iPr-amd adsorbed on Co/Si-terminated CoSi(100), iPr-amd: N,N'-diisopropylacetamidinate
functional: rev-vdW-DF2
remark: this method missed its lab check
ΔEf (vs. CH4(g), NH3(g), H2(g)): 4.66 eV

F-precovered Ir(111) (11.6 F per nm²) with adsorbed OH, 1.03 nm² cell
functional: optB88-vdW//rev-vdW-DF2
remark: the same calculation in rev-vdW-DF2 missed its lab check on clean surfaces
formation energy relative to H2O(g) and H2(g): -0.28 eV
ΔE_ads relative to the clean surface (positive = weaker adsorption): -0.45 eV

AlCl2 adsorbed on Al/Ni-terminated NiAl(110)
functional: rev-vdW-DF2
remark: this method missed its lab check
formation energy (reference species: Al(s), HCl(g), H2(g)): -3.40 eV

cyclo-CH2CH2CHCHCH/CoSi2(110) (Co/Si termination)
functional: optB88-vdW//rev-vdW-DF2
remark: the same calculation in rev-vdW-DF2 missed its lab check
formation energy relative to CH4(g) and H2(g): 4.22 eV

Hf(NH2)(HI)I2 adsorbed on Hf/N-terminated HfN(100)
functional: rev-vdW-DF2
remark: this method missed its lab check; the program warned about an electronic state
formation energy (reference phases: Hf(s), HI(g), NH3(g), H2(g)): -6.90 eV

oxygen vacancy in amorphous Ga–Zn–O (Ga:Zn = 2:1), mean over sites, Fermi level at the conduction band minimum, against ½O2
functional: DD-PBE0
remark: a learned potential made the glass; not checked against measurements
energy required to form the defect in charge state +2: 6.00 eV
energy required to form the defect in charge state 0: 3.95 eV

CH3CH2CH2CH2 on the mixed aluminum/rhodium-terminated RhAl (110) surface
functional: rev-vdW-DF2
remark: this method missed its lab check
formation energy relative to CH4(g) and H2(g): 2.25 eV

Mo(N(CH3)2)3 adsorbed on Si-terminated tetragonal MoSi2(112)
functional: optB88-vdW//rev-vdW-DF2
remark: the same calculation in rev-vdW-DF2 missed its lab check
formation energy (reference phases: Mo(s), CH4(g), NH3(g), H2(g)): 2.77 eV

N atom adsorbed on Rh(111) at a N precoverage of 6.0 nm⁻², 1.01 nm² cell
functional: r²SCAN+rVV10//rev-vdW-DF2
remark: the same calculation in rev-vdW-DF2 missed its lab check on clean surfaces; the layer rearranges into a lower form than its reference; the slab's lower magnetic state isn't used
formation energy relative to NH3(g) and H2(g): 1.20 eV
ΔE_ads relative to the clean surface (positive = weaker adsorption): 0.85 eV

molecule of O2 occupying an interstice in an amorphous oxide of In and Ga in the atomic ratio 2:1, mean over sites beside voids, Fermi level at the conduction band minimum, against O2 gas
functional: HSE06 (relaxed in HSE06)
remark: a learned potential made the glass; not checked against measurements, and a related check on crystals missed; without dispersion
energy required to form the defect in charge state 0: 1.58 eV
energy required to form the defect in charge state -1: 0.69 eV
energy required to form the defect in charge state -2: 0.28 eV

F interstitial in amorphous In-Ga-Zn-O (In:Ga:Zn = 1:3:2), at a site where it rests at charge -1 as a fluoride ion, with F bonded to Ga at 1.91 Å, Zn at 2.16 Å, Fermi level at the conduction band minimum, against ½F2
functional: HISS
remark: a learned potential made the glass; not checked against measurements; one site in one model
energy required to form the defect in charge state -1: -4.07 eV

oxygen vacancy in amorphous Ga–Zn–O (Ga:Zn = 1:1), mean over sites, Fermi level at the conduction band minimum, against ½O2
functional: HSE06 (relaxed in HSE06)
remark: a learned potential made the glass; not checked against measurements
energy required to form the defect in charge state +2: 4.64 eV
energy required to form the defect in charge state 0: 3.77 eV

N on O's site in amorphous In-Ga-Zn oxide (In:Ga:Zn = 3:1:1), at an O site originally bonded to Ga at 1.87 Å, In at 2.18 Å, In at 2.25 Å, In at 2.30 Å, Fermi level at the conduction band minimum, against ½N2 and ½O2
functional: r2SCAN meta-GGA
remark: a learned potential made the glass; not checked against measurements, and a related check on crystals missed; one site in one model
energy required to form the defect in charge state +1: 5.88 eV
energy required to form the defect in charge state -1: 4.23 eV

one F atom replacing one O atom in amorphous In-Ga oxide (In:Ga atomic ratio 1:2), at an O site originally bonded to Ga at 1.84 Å, Ga at 1.88 Å, In at 2.17 Å, Fermi level at the conduction band minimum, against ½F2 and ½O2
functional: HISS
remark: a learned potential made the glass; not checked against measurements; one site in one model
energy required to form the defect in charge state +1: 0.09 eV

cyclo-C(CCH2)CCCHCH/NiSi(111) (Ni/Si termination)
functional: optB88-vdW//rev-vdW-DF2
remark: the same calculation in rev-vdW-DF2 missed its lab check
formation energy relative to CH4(g) and H2(g): 7.73 eV

fluorine substituting for oxygen in amorphous indium gallium zinc oxide (In:Ga:Zn = 1:3:6), at an O site originally bonded to In at 2.12 Å, Zn at 2.15 Å, In at 2.29 Å, In at 2.41 Å, Fermi level at the conduction band minimum, against ½F2 and ½O2
functional: r2SCAN meta-GGA
remark: a learned potential made the glass; not checked against measurements; one site in one model
energy required to form the defect in charge state +1: -1.39 eV
energy required to form the defect in charge state -1: -0.28 eV

interstitial hydrogen near the interface between amorphous Al2O3 and the underlying amorphous In3GaZn2O8, 0.5 Å into the amorphous In3GaZn2O8 from interface 1, bonded to 1 O at charge +1, bonded to 1 Ga + 1 Zn at charge -1, Fermi level at the VBM of amorphous In3GaZn2O8, against H2 molecules
functional: HSE06 hybrid DFT
remark: one site in one model; not checked against measurements
formation energy of the +1 charge state: -3.37 eV
formation energy of the 0 charge state: 2.39 eV
formation energy of the -1 charge state: 4.37 eV

interstitial H near the interfaces of the Hf0.5Zr0.5O2/SiO2 stack on Si(001), 1.0 Å into the Si from interface 1, the upper (001) face of Si against SiO2, bonded to 2 Si at charge +1, bonded to 1 Si at charge -1, Fermi level at the VBM of Si, against H2 molecules
functional: HSE06 hybrid DFT
remark: one site in one model; not checked against measurements
formation energy of the +1 charge state: 0.52 eV

interstitial O in amorphous In-Ga-Zn oxide (In:Ga:Zn = 2:1:1), at a site where it rests at charge 0 as a peroxide ion, with O bonded to Ga at 2.09 Å, In at 2.29 Å, and O bonded to In at 2.18 Å, In at 2.19 Å, Fermi level at the conduction band minimum, against ½O2
functional: HSE06 hybrid DFT
remark: a learned potential made the glass; not checked against measurements, and a related check on crystals missed; a single hole may be bound too weakly; one site in one model
energy required to form the defect in charge state -1: 0.35 eV

nitrogen substituting for oxygen in amorphous indium gallium zinc oxide (In:Ga:Zn = 1:1:4), at an O site originally bonded to Zn at 1.91 Å, Zn at 1.95 Å, Zn at 1.96 Å, In at 2.18 Å, Fermi level at the conduction band minimum, against ½N2 and ½O2
functional: HSE06 hybrid DFT
remark: a learned potential made the glass; not checked against measurements, and a related check on crystals missed; one site in one model
energy required to form the defect in charge state +1: 6.02 eV
energy required to form the defect in charge state -1: 4.38 eV

Ni(tmeda)(C2H4)Cl adsorbed on Ni(111), tmeda: tetramethylethylenediamine
functional: RPBE//rev-vdW-DF2
remark: the same calculation in rev-vdW-DF2 missed its lab check; some starts fell apart, so it may be short-lived
formation energy referenced to solid Ni and gas-phase CH4, NH3, HCl and H2: 9.47 eV

fluorine substituting for oxygen in amorphous indium gallium zinc oxide (In:Ga:Zn = 5:1:3), at an O site originally bonded to Zn at 1.91 Å, Zn at 1.98 Å, In at 2.29 Å, In at 2.50 Å, Fermi level at the conduction band minimum, against ½F2 and ½O2
functional: HSE06 (relaxed in HSE06)
remark: a learned potential made the glass; not checked against measurements; one site in one model; includes a lasting rearrangement of the glass
energy required to form the defect in charge state +1: -1.88 eV

Pt(MeCp)(CH3) adsorbed on Si-terminated PtSi(011) (axes b < a < c)
functional: RPBE//rev-vdW-DF2
remark: the same calculation in rev-vdW-DF2 missed its lab check
formation energy (reference species: Pt(s), CH4(g), H2(g)): 7.77 eV

O-precovered Ru(0001) (3.9 O per nm²) with adsorbed CH2C(C)CH, 1.02 nm² cell
functional: optB88-vdW//rev-vdW-DF2
remark: the same calculation in rev-vdW-DF2 missed its lab check on clean surfaces
formation energy relative to CH4(g) and H2(g): 4.81 eV
ΔE_ads relative to the clean surface (positive = weaker adsorption): 0.74 eV